DFT results

VCr<sub>4</sub>Mn<sub>5</sub> (space group P4/mmm, tetragonal) by r²SCAN → average imaginary part of the interband relative permittivity (800–2500 nm) 11